First-principles data

YAu₂Ga₄ in #62 was studied in r2SCAN meta-GGA, where its theoretical E_g^SOC equals 0.00 eV.
GaTaSe2 in P-6m2 was studied in HSE06 hybrid DFT, where its theoretical E_g^SOC equals 0.00 eV.
Within HSE06 hybrid DFT, BiInS₂ in #166 is found to have a theoretical E_g^SOC of 0.00 eV.
Within HSE06 hybrid DFT, AsTeSe3 in P21/m is found to have a theoretical E_g^SOC of 0.00 eV.
Within HSE06 hybrid DFT, PdTe₂Se₂ in #12 is found to have a theoretical E_g^SOC of 0.00 eV.
V₄MoIr₅ in #123 was studied in r2SCAN meta-GGA, where its theoretical E_g^SOC equals 0.00 eV.
GdYbAg₂ in #225 was studied in r2SCAN meta-GGA, where its theoretical E_g^SOC equals 0.00 eV.
Within HSE06 hybrid DFT, Rh₂IrO₆ in #58 is found to have a theoretical E_g^SOC of 0.00 eV.